Formula  Symmetry  Case  Functional  Remark  Work function φ [eV]
Nb$_2$Se$_3$  P3m1  two-dimensional (2D) nanosheet, 3 layers  DFT-LDA  doubtful  5.41